Calculated properties

Within PBEsol+D3, Te(Cl) in CdC4N2H4Cl2 (C2/m) (substitution level 1/4) is found to have a net spin magnetic moment per cell of 1 μ_B and a highest spin moment of any atom of 0.886 μ_B.